DFT results

r2SCAN+SOC predicts that Nb2PbBaO6 (Fm-3m, no. 225) (under 7.5 GPa pressure) has a V/N of 13 Å³ per atom.
When ZnTe (cubic, F-43m) at ambient pressure is measured, the thermal conductivity is 0.18 W/(cm K) (300 K). DFT-PBEsol predicts that cubic ZnTe (under 2 GPa pressure) (remark: doubtful) has a mean phonon thermal conductivity κph at a temperature of 300 K of 21.95 W/m-K and a Tr(κL)/3 at 300 K with zero isotopic mass variance of 23.36 W/m-K.
r2SCAN0 gives SnGe2SiO8 (Cmmm) a computed Eg of 5.1 eV.
DSH gives LuRb2SbTe4 (P2/m, no. 10) a computed smallest direct gap of 1.976 eV.
DFT-r2SCAN predicts that TlNaS5 (Cm, no. 8) has a computed smallest direct gap of 1.710 eV.
HSE06+D3(BJ) gives BiSbAs2 (R3m, no. 160) (ε_[1-100] = -0.5%, uniaxial) a computed Eg of 0.0 eV.
DFT-r2SCAN gives MgGa2Te2Se2 (C2) a longitudinal wave velocity of the polycrystalline aggregate of 3.550 km/s, a polycrystalline transverse sound velocity of 2.003 km/s and an elastic Debye temperature θD of 215.6 K.
DFT-PBEsol gives AlRbF4 (P4/mmm, no. 123) an E_form of -3.3 eV per atom.
DFT-r2SCAN predicts that TaNb2Mn3 (P4/mmm) has a computed Eg of 0.0 eV.
DFT-r2SCAN gives TiW (Fd-3m) (on the lattice of VW) (remark: without LO-TO splitting) a maximum zone-center phonon frequency (no LO-TO splitting) of 286 cm⁻¹.
DFT-HSE06 predicts that Ga4InP3As2 (R3m, no. 160) has a computed Eg of 1.6 eV.
DFT-PBEsol predicts that P4Te3 (R-3m, no. 166) has a computed Eg of 0.0 eV.
PET-OMat-S (machine-learned potential) gives YFe2Ga2C (P4/mmm) (+1.5% biaxial strain in the (001) plane) a min. optical phonon freq. at Γ (imag. as negative) of 151.9 cm⁻¹.
DFT-HSE06 gives Ga3InP3Sb (Pm, no. 6) a shortest bond length from Ga to its first coordination sphere of 2.355 Å and a longest Ga–neighbour distance in the first coordination sphere of 2.590 Å.
GAM gives CoMo4Si (I422, no. 97) an E_form of -0.3 eV per atom.
r2SCAN+D3(BJ) predicts that ZrV2S5Te (P3m1, no. 156) has a min. optical phonon freq. at Γ (imag. as negative) of 21.11 cm⁻¹.